Computed values

- Ba<sub>3</sub>NpPu<sub>2</sub>O<sub>9</sub> (barium neptunium plutonium oxide) (P-3m1), 237Np Mössbauer spectroscopy: r2SCAN Np isomer shift relative to NpAl<sub>2</sub> -12 mm/s
- TlNpNbO<sub>6</sub> (thallium neptunium niobium oxide) (P-31c), 237Np Mössbauer spectroscopy: r2SCAN Np isomer shift relative to NpAl<sub>2</sub> -57 mm/s
- Ac2NpPuN6 (P21/c), 237Np Mössbauer spectrum: r2SCAN Np isomer shift relative to NpAl<sub>2</sub> -51 mm/s
- Ba<sub>2</sub>NpS<sub>4</sub> (barium neptunium sulfide) (Pbam), 237Np Mössbauer spectroscopy: r2SCAN+rVV10 Np isomer shift relative to NpAl<sub>2</sub> -2 mm/s